{"compound": "Rh(PF3)4 adsorbed on Si-terminated MnP-type RhSi(011) (axes b < a < c)", "method": "rev-vdW-DF2", "remark": "this method missed its lab check; some starts fell apart, so it may be short-lived", "E_f (vs. Rh(s), HF(g), PH3(g), H2(g)) [eV]": -8.76}
{"compound": "gaseous C2H3Cl", "system": "name: chloroethylene", "method": "PBE0-D3(BJ)//ωB97X-D3(BJ)", "VIE [eV]": 9.94, "ionization energy (adiabatic) [eV]": 9.68}
{"compound": "Si(001)-2x1:H containing one P atom in the subsurface position right below the reaction site", "system": "reaction SiH4(g) + H* → SiH3* + H2(g) (exchange with a surface group; the molecule's Si atom gives one of its own H atoms to the leaving group, and takes the surface's) at a surface Si atom, surface supercell of 2.36 nm²", "method": "RPBE//r2SCAN+rVV10", "remark": "not checked against measurements", "E_a from the adsorbed state [eV]": 2.18, "E_TS relative to separated reactants [eV]": 2.35, "reverse barrier from the adsorbed products [eV]": 2.28, "ΔE‡_overall, largest rise from any state to a subsequent one, desorption step included [eV]": 2.35}
{"compound": "gas-phase reaction S(OiPr)2 → S(OH)(OiPr) + propene", "method": "CCSD(T)//PBE0-D3(BJ)", "remark": "not checked against measurements", "one-step enthalpic barrier at 298 K [kJ/mol]": 228.9}
{"compound": "zincblende gallium arsenide", "system": "rhodium substitutional on gallium", "method": "DD-RSH-CAM", "remark": "a charge may not be stable", "lowest stable charge state q [e]": -2}
{"compound": "chlorinated monoclinic HfO2(-111), with 2.3 terminal Cl and 6.9 bridging Cl per nm²", "system": "surface Hf atom (bonded to 4 O and 3 Cl; 2.1 Å below the surface's top heavy atom; one of 3 alike)", "method": "HSE06 ΔSCF on r2SCAN+rVV10 geometries", "remark": "its lab check passed, but had no case like this; its calibration, in a metal, may not carry over; less sure for a transition metal in a compound", "vacuum-referenced Hf 4f7/2 core-level binding energy calibrated against one experimental peak [eV]": 23.28}
{"compound": "normal O site near the interface of an amorphous HfO2 film on amorphous InGaZnO4", "system": "0.9 Å into the amorphous InGaZnO4 from interface 2, total charge +1, reaction: O-H → H on another O, sought towards the channel's middle", "method": "hybrid DFT (HSE06)", "remark": "one path at one site in one model; not checked against measurements", "energy barrier from the initial state to the transition state [eV]": 0.99, "E_a,rev [eV]": 0.81, "energy change of the reaction (products minus reactants) [eV]": 0.17}
{"compound": "β-Si3N4(0001) with 6.0 surface NH2 and 6.0 surface NH species per square nanometre", "system": "reaction N-Si(SiCl3)Cl2* + H → N-Si(SiCl3)Cl* + HCl (ligand's removal by a hydrogen atom; following N-H* + Si2Cl6 → N-Si(SiCl3)Cl2* + HCl; the grafted Si is bonded to one NH of the surface; SiCl3 = trichlorosilyl), surface supercell of 1.50 nm²", "method": "ωB97M-V//r2SCAN+rVV10 with a CCSD(T) cluster correction", "remark": "not checked against measurements", "E_ads before reaction (negative = bound) [eV]": 0.03, "energy change on going from the separated reactants to the separated products [eV]": 0.17, "reaction energy from separated reactants to adsorbed products, before desorption [eV]": 0.02, "product desorption energy [eV]": 0.15}
{"compound": "4H-silicon carbide", "system": "pair made of the carbon vacancy and a phosphorus substitutional on silicon, 4H polytype, charge +2, spin 1/2, on the quasi-cubic site of C and the quasi-cubic site of Si, about C3v symmetry, nucleus: Si with 3 C at 1.85 to 1.86 Å, 3.25 Å from the atom with the most spin, mean of 3 alike", "method": "r2SCAN on HSE06 geometries", "net spin within the atom's Voronoi cell [electrons]": 0.079}
{"compound": "zinc blende Al0.67Sc0.33N doped with 4.17% Gd on the cation sites", "system": "cell and ions relaxed to zero stress, single Al30Sc16Gd2N48 SQS cell", "method": "DFT (LDA)", "remark": "not checked against measurements", "a-axis lattice constant [angstrom]": 4.532}
{"compound": "Ga1 Ni2 Y2", "space_group": "Immm", "system": "r²SCAN geometry, a < b < c setting", "method": "r2SCAN+SOC", "ρ₀λ product along a (constant mean free path approximation) [×10⁻¹⁶ Ω m²]": 10.5, "ρλ along the b axis at constant λ [×10⁻¹⁶ Ω m²]": 26.9, "ρ₀λ product along c (constant mean free path approximation) [×10⁻¹⁶ Ω m²]": 13.7, "resistivity-mean free path product ρλ in the constant-λ approximation (from the orientationally averaged conductivity) [×10⁻¹⁶ Ω m²]": 14.6}
{"compound": "amorphous SiO2 with 4.1 OH/nm²", "system": "reaction O-H* + MoO2Cl2 → O-MoO2Cl* + HCl at a full inhibitor layer of (diethylamino)trimethylsilane (bound by SiMe3(NEt2) + H* → SiC3H9* + C4H11N; 2.8 per nm²), 1.45 nm² surface unit cell, gas-phase pressure of 10 Pa", "method": "transition-state theory on r2SCAN+rVV10", "remark": "not checked against measurements; one patch of a glass that a learned potential made; the slab has a lower form; with estimated vibrations", "log10 of the net rate per site in s⁻¹ at 250 °C, for this reaction in the absence of competing ones": -7.8, "log10 of the net rate per site in s⁻¹ at 400 °C, for this reaction in the absence of competing ones": -6.3, "log10 of the net rate per site in s⁻¹ at 550 °C, for this reaction in the absence of competing ones": -5.3}
{"compound": "bond scission in a free TaO(OH)2 molecule to form TaO(OH) and OH", "method": "ωB97M-V//ωB97X-D3(BJ)", "remark": "not checked against measurements; spin-contaminated", "bond dissociation energy at 0 K [eV]": 5.51}
{"compound": "clean Cu(111) surface", "system": "reaction [C2H5S]* + HfCp(NMe2)3 → NMe2* + [C2H5S]Hf(C5H5)(NMe2)2 (HfCp(NMe2)3 = (cyclopentadienyl)tris(dimethylamido)hafnium) at a full inhibitor layer of ethanethiol (bound by EtSH → C2H5S* + ½ H2; 6.1 per nm²), supercell area of 1.48 nm²", "method": "r2SCAN+rVV10", "remark": "not checked against measurements; a surface atom is drawn up, over an unknown barrier", "ΔE_r for forming the adsorbed products from the non-interacting reactants [eV]": 2.16}
{"compound": "gaseous AlMe2(nBu)", "system": "name: butyldimethylaluminium", "method": "PBE0-D3(BJ)//ωB97X-D3(BJ)", "VIE [eV]": 8.78, "ionization energy (adiabatic) [eV]": 7.95}
{"compound": "Ti(NH2)I3* on N/Ti-terminated TiN(100)", "method": "rev-vdW-DF2", "d_min(Ti–N), adsorbate Ti to surface N [angstrom]": 1.96, "nearest-neighbour distance from adsorbate Ti to surface Ti [angstrom]": 2.95, "d_min(I–Ti), adsorbate I to surface Ti [angstrom]": 2.90, "d_min(N–Ti), adsorbate N to surface Ti [angstrom]": 2.16, "maximum Ti–I bond distance in the adsorbate [angstrom]": 2.80, "d_Ti–N of the adsorbed species [angstrom]": 2.06}
{"compound": "Si(001)-(2×1) with spectator H adatoms and a single Sn atom buried directly below the reaction site", "system": "reaction Si2H6(g) → SiH3* + SiH3* (dissociative adsorption) at the two atoms of one dimer (bare Si and bare Si), surface supercell of 2.36 nm²", "method": "RPBE//r2SCAN+rVV10", "remark": "not checked against measurements", "E_ads before reaction (negative = bound) [eV]": 0.13, "reaction energy relative to the separated reactants [eV]": -1.80}
{"compound": "InGaZnO4 quenched into the amorphous state at 270 K ps⁻¹", "system": "O atom (bonded to 2 In and 1 Ga at 1.82 to 2.09 Å), pristine structure from quench run 8", "method": "HSE06 on r2SCAN geometries", "remark": "such values missed their lab check; a learned potential made the glass", "oxygen-17 quadrupolar coupling C_Q [MHz]": 5.92}
{"compound": "B in an interstitial site at the Al3Sc(111)–Ti(0001) coincidence boundary", "system": "one solute per 0.87 nm² of interface, lattice-matched at 1:4 surface cells with a 0° twist, mismatch strain of -1.6% and -1.6% taken up by Ti", "method": "DFT (r2SCAN)", "remark": "not checked against measurements; an idealized interface, with no sites tried inside the Ti", "segregation energy for the energetically preferred site, interstitial solute in bulk Al3Sc as reference (negative = stable segregation) [eV]": -1.24}
{"compound": "silicon-I", "system": "pair made of a nickel interstitial and substitutional aluminum, charge 0, spin 1/2, about Cs symmetry, nucleus: Si with 1 Ni at 2.31 Å, 3 Si at 2.34 to 2.37 Å and 1 Al at 2.56 Å, 2.31 Å from the atom with the most spin, mean of 2 alike", "method": "PBEsol on HSE06 geometries", "remark": "the isotropic part lacks core polarization", "²⁹Si Fermi contact term [MHz]": -5.95, "anisotropic part b of the silicon-29 hyperfine interaction (where A∥ = a + 2b) [MHz]": -9.20}
{"compound": "clean (010)-oriented NiSi surface (Pnma convention, b shorter than a and c)", "system": "Ga atom (bonded to 3 C, and to 2 Ni of the surface) of intact adsorbed GaMe3, adsorbed at an areal density of 0.89/nm²", "method": "r2SCAN ΔSCF on r2SCAN+rVV10 geometries", "remark": "its lab check passed, but had no case like this; the thin slab distorts; the surface is metastable, as it has a lower form; its calibration, in a metal, may not carry over; at best metastable, as a reacted form is lower", "BE(Ga 2p3/2) relative to the Fermi edge with single-line experimental calibration [eV]": 1116.18}
{"compound": "gas-phase reaction WF5(NEt2) → WF5 + NEt2", "method": "ωB97M-V//PBE0-D3(BJ)", "remark": "not checked against measurements; unsure, as CCSD(T) disagrees", "enthalpy of bond dissociation at 298 K [kJ/mol]": 286.1, "ΔG (298 K, 1 bar) [kJ/mol]": 222, "ΔG (500 K, 1 bar) [kJ/mol]": 179, "ΔG (700 K, 1 bar) [kJ/mol]": 137}
{"compound": "wurtzite zinc oxide", "space_group": "P63mc", "system": "pair made of the zinc vacancy and a copper substitutional on zinc, global-minimum configuration found for each charge state", "method": "DFT (r2SCAN)", "remark": "not checked against measurements", "relaxation volume ΔV_rel of the 0 charge state [Å³]": -1.8, "strain derivative of the formation energy in charge state 0 under tensile biaxial strain in the (001) plane [meV/%]": 20, "strain derivative of the defect formation energy for uniaxial stress along [100] (tensile strain positive), charge state 0, minimum over defect orientations [meV/%]": 4, "strain derivative of the defect formation energy for uniaxial stress along [100] (tensile strain positive), charge state 0, maximum over defect orientations [meV/%]": 6}
{"compound": "the aqueous conversion of [In(C2H3N3)(H2O)5]³⁺ (octahedral, singlet, ligand bound by 1 ring N, protonated at ring N) to [In(C2H3N3)(H2O)6]³⁺ (pentagonal bipyramidal, singlet, ligand bound by 1 ring N, protonated at ring N)", "system": "balanced by liquid water; ligand, in any protonation state: 1,2,3-triazole", "method": "LC-ωPBE-D3(BJ)/SMD//B3LYP-D4 with no outer waters", "remark": "not checked against measurements", "ΔG° at 25 °C [kJ/mol]": 25.7}